Computed values

Compound, Symmetry, measured, Functional, Result
hexagonal Al3 Pd2 Sr1, "P6/mmm, no. 191", -, DFT (r2SCAN), "optical dielectric constant (real part, 633 nm) -9.2; imaginary part of the relative permittivity at 633 nm 11"
Mg5VRh6, Cmmm, -, DFT (r2SCAN), "vanadium 3d occupation number per atom 3.7; vanadium 3d band centre (filled states only, Fermi level at zero) -2.63 eV; rhodium 4d occupation number per atom 8.7; rhodium 4d band centre (filled states only, Fermi level at zero) -2.25 eV"
Ni2SnGe, Pbcm, -, DFT (r2SCAN), "optical dielectric constant (real part, 633 nm) -1.3; imaginary part of the relative permittivity at 633 nm 17"
tetragonal Al3 Cr1 Pt12, "P4/mmm, no. 123", -, DFT (r2SCAN), mean Cr Bader volume 9.5 Å³; mean Pt Bader volume 17.6 Å³; mean Al Bader volume 5.1 Å³
Ca2CoRh4B4, Fmmm, -, DFT (r2SCAN), unscreened Drude plasma energy 3.33 eV; smallest principal value of unscreened ħω_p 2.35 eV; ħω of the lowest plasmon 13.62 eV; fraction of incident sunlight absorbed by an opaque specimen 48 %; luminous transmittance T_lum for a 10 nm thin film 24 %; width of the hyperbolic frequency range 0.10 eV
monoclinic Ce2 Mn1 Na3 S6, "C2/m, no. 12", -, DFT (r2SCAN), atomic volume 22.7 Å³ per atom
BaSc(AsO4)2, C2/m, -, DFT (r2SCAN), saturation magnetisation μ_0M_s 0.062 T; spin polarization P at the Fermi energy -100 %
orthorhombic ordered SrIn₀.₂₅Ga₀.₇₅, "Pmm2, no. 25", -, DFT (r2SCAN), "optical dielectric constant (real part, 633 nm) -1.1; imaginary part of the relative permittivity at 633 nm 11"
hexagonal Ta1 Ti2, "P6/mmm, no. 191", -, DFT (r2SCAN), DOS at the Fermi level (SOC included) 0.79 per eV per atom; binding energy per atom relative to free atoms (SOC included) 5.56 eV/atom
tetragonal Cu2 S4 Si1 Sr1, "I-42m, no. 121", Cu2 S4 Si1 Sr1 (trigonal): density = 3.825 g/cm³ (from X-ray cell), DFT (r2SCAN), modulus of elasticity in shear 23.1 GPa; Young's modulus (Y) 62.1 GPa; Poisson ratio (ν) 0.34; ρ 3.90 g/cm³; incompressibility K 58.2 GPa; AU 1.4
trigonal Ac1 Bi1 O6 Sn1, "P-31c, no. 163", -, DFT (r2SCAN), single-crystal elastic constant C11 217 GPa; single-crystal elastic constant C12 113 GPa; single-crystal elastic constant C13 83.0 GPa; single-crystal elastic constant C33 142 GPa; single-crystal elastic constant C44 54.5 GPa; single-crystal elastic constant C15 20.6 GPa
orthorhombic K1 O4 P1 Pb1, "Pnma, no. 62", -, DFT (r2SCAN), calculated smallest direct gap 4.54 eV; calculated SOC-corrected band gap 4.14 eV
Ac5Bi2O10Cl, C2/m, -, DFT (r2SCAN), actinium 5f occupation number per atom 0.4; Ac 5f-band center vs. VBM (occupied states) -1.34 eV; oxygen 2p occupation number per atom 4.8; O 2p-band center vs. VBM (occupied states) -1.46 eV; chlorine 3p occupation number per atom 5.5; Cl 3p-band center vs. VBM (occupied states) -2.20 eV
orthorhombic K2 S2 Zn1, "Ibam, no. 72", -, r2SCAN+rVV10, effective mass of electrons 0.31 m_0
hexagonal iridium (Ir), "P6₃/mmc, no. 194", -, DFT (r2SCAN), PDOS(EF) of iridium 5d orbitals per eV per atom of Ir 0.90
BaCaCu2Ga2, P-3m1, -, DFT (r2SCAN), single-crystal elastic constant C11 74.6 GPa; single-crystal elastic constant C12 45.4 GPa; single-crystal elastic constant C13 43.6 GPa; single-crystal elastic constant C33 47.1 GPa; single-crystal elastic constant C44 14.6 GPa; single-crystal elastic constant C14 1.2 GPa